- CrRhTeO6 in P42nm, no. 102: r2SCAN+U enthalpy of formation -1.50 eV/atom
- Mn5PdGa3 in P-1, no. 2: r²SCAN enthalpy of formation -0.26 eV/atom
- NaLaTc2O6 in Pmn21, no. 31: r²SCAN enthalpy of formation -2.30 eV/atom
- RbGdO2 in Fd-3m, no. 227: GGA-PBE enthalpy of formation -2.54 eV/atom